Computed values

| Compound | Symmetry | Case | Method | Remark | Result |
|---|---|---|---|---|---|
| CdZn2O3 | Cc | (010) surface, 15.1 Å film | HISS | - | calculated band-gap energy 2.72 eV |
| VCuGa₂ | P4/mmm, No. 123 | neutral vanadium on the copper site, 32 atoms per supercell, pure elements as reference | HSE06 | doubtful: it includes the strain energy of another functional's geometry | energy of formation 0.13 eV |
| WTi₂VC₄ | R3m, No. 160 | - | PBEsol | - | average DOS within approximately ±0.2 eV of the Fermi level 0.416 states/eV per atom; Voigt–Reuss–Hill shear modulus 210.9 GPa; E_VRH 515.8 GPa; elastic modulus C11 588.0 GPa; elastic modulus C12 152.5 GPa; elastic modulus C13 191.7 GPa |
| ordered W₀.₇₅Mo₀.₂₅S₂ | Pm, No. 6 | freestanding sheet, layer count 1 | rev-vdW-DF2 | - | valence band maximum below the vacuum level 5.97 eV |
| orthorhombic MnAl₆ | - | Re_Mn center, 1 out of 4 | HSE06 | - | average DOS within approximately ±0.4 eV of the Fermi level 0.209 states/eV per atom |
| GeSiC(010) surface | Cm, No. 8 | 6.6 Å thin film | optB88-vdW | - | workfunction 4.78 eV |
| Rb5AgO2Te | P4/mmm | Zn substituting for Ag, 1 in 4 | HSE06 | - | calculated widest gap in the density of states around EF 1.760 eV; net magnetic moment of the simulation cell (spin only) 1 Bohr magnetons; highest spin magnetic moment among all atomic sites 0.033 Bohr magnetons |
| Ag₂SiS₃ | Cmc2₁, No. 36 | Ga_Si center, 1 out of 6 | r2SCAN | - | a 11.45 Å; b-axis lattice constant 7.060 Å; cell length c 6.345 Å; average distance from the dopant site to its 4 nearest neighbors 2.287 Å; relative variation of the volume per atom 0.248 % |